Simulation summary

| Crystal | Space group | Functional | Result |
|---|---|---|---|
| Hg₂SO₄ | P2/c, no. 13 | r2SCAN+rVV10 | first moment of the normalized mercury partial phonon density of states 76 cm^-1; first moment of the normalized sulfur partial phonon density of states 659 cm^-1; first moment of the normalized oxygen partial phonon density of states 494 cm^-1 |
| luzonite-type InGa₃As₄ | - | r2SCAN+rVV10 | first moment of the normalized indium partial phonon density of states 132 cm^-1; first moment of the normalized gallium partial phonon density of states 171 cm^-1; first moment of the normalized arsenic partial phonon density of states 184 cm^-1 |
| MgPdF₆ (magnesium palladium fluoride) | R3̄, no. 148 | r2SCAN meta-GGA | first moment of the normalized magnesium partial phonon density of states 321 cm^-1; first moment of the normalized palladium partial phonon density of states 283 cm^-1; first moment of the normalized fluorine partial phonon density of states 333 cm^-1 |
| PdNF | P1̄, no. 2 | r2SCAN+rVV10 | first moment of the normalized palladium partial phonon density of states 169 cm^-1; first moment of the normalized nitrogen partial phonon density of states 670 cm^-1; first moment of the normalized fluorine partial phonon density of states 272 cm^-1 |
| AgZnF6 | R-3 | r2SCAN meta-GGA | first moment of the normalized silver partial phonon density of states 232 cm^-1; first moment of the normalized zinc partial phonon density of states 192 cm^-1; first moment of the normalized fluorine partial phonon density of states 273 cm^-1 |
| Li₂CaHfF₈ (lithium calcium hafnium fluoride) | I4̄, no. 82 | r2SCAN meta-GGA | first moment of the normalized lithium partial phonon density of states 400 cm^-1; first moment of the normalized calcium partial phonon density of states 239 cm^-1; first moment of the normalized hafnium partial phonon density of states 168 cm^-1; first moment of the normalized fluorine partial phonon density of states 308 cm^-1 |
| FeBAs₂O₆ | C2/c, no. 15 | r2SCAN+U+rVV10 | first moment of the normalized iron partial phonon density of states 235 cm^-1; first moment of the normalized boron partial phonon density of states 808 cm^-1; first moment of the normalized arsenic partial phonon density of states 229 cm^-1; first moment of the normalized oxygen partial phonon density of states 476 cm^-1 |
| BaSr₂Te₃ (barium strontium telluride) | P3̄m1, no. 164 | r2SCAN+rVV10 | first moment of the normalized barium partial phonon density of states 85 cm^-1; first moment of the normalized strontium partial phonon density of states 104 cm^-1; first moment of the normalized tellurium partial phonon density of states 87 cm^-1 |
| AgScSnSe₄ (silver scandium tin selenide) | Imma, no. 74 | r2SCAN+rVV10 | first moment of the normalized silver partial phonon density of states 84 cm^-1; first moment of the normalized scandium partial phonon density of states 189 cm^-1; first moment of the normalized tin partial phonon density of states 119 cm^-1; first moment of the normalized selenium partial phonon density of states 143 cm^-1 |
| HfZr₂Se₆ (hafnium zirconium selenide) | P3̄m1, no. 164 | r2SCAN+rVV10 | first moment of the normalized hafnium partial phonon density of states 105 cm^-1; first moment of the normalized zirconium partial phonon density of states 148 cm^-1; first moment of the normalized selenium partial phonon density of states 151 cm^-1 |
| Ba2ZnSi2O7 | C2/c | r2SCAN meta-GGA | first moment of the normalized barium partial phonon density of states 101 cm^-1; first moment of the normalized zinc partial phonon density of states 191 cm^-1; first moment of the normalized silicon partial phonon density of states 583 cm^-1; first moment of the normalized oxygen partial phonon density of states 467 cm^-1 |
| kaolinite Al₂Si₂O₅(OH)₄ | - | r2SCAN+rVV10 | first moment of the normalized aluminum partial phonon density of states 423 cm^-1; first moment of the normalized hydrogen partial phonon density of states 1657 cm^-1; first moment of the normalized silicon partial phonon density of states 607 cm^-1; first moment of the normalized oxygen partial phonon density of states 522 cm^-1 |
| BaTeSe | Cc | r2SCAN+rVV10 | first moment of the normalized barium partial phonon density of states 82 cm^-1; first moment of the normalized tellurium partial phonon density of states 91 cm^-1; first moment of the normalized selenium partial phonon density of states 103 cm^-1 |
| Ga₈BiAs₇ (gallium bismuth arsenide) | F4̄3m, no. 216 | r2SCAN meta-GGA | average phonon frequency 171 cm^-1; Debye temperature from the first moment of the phonon density of states 328 K; largest frequency gap in the phonon band structure 0 cm^-1; ZPE 31.8 meV per atom; specific heat at constant volume at 298 K 0.289 J/g·K |
| YCoTeO₆ | P3̄1c, no. 163 | r2SCAN+U | first moment of the normalized yttrium partial phonon density of states 171 cm^-1; first moment of the normalized cobalt partial phonon density of states 352 cm^-1; first moment of the normalized tellurium partial phonon density of states 263 cm^-1; first moment of the normalized oxygen partial phonon density of states 486 cm^-1 |
| GdTa₃O₉ (gadolinium tantalum oxide) | C2/m, no. 12 | r2SCAN meta-GGA | first moment of the normalized gadolinium partial phonon density of states 124 cm^-1; first moment of the normalized tantalum partial phonon density of states 182 cm^-1; first moment of the normalized oxygen partial phonon density of states 459 cm^-1 |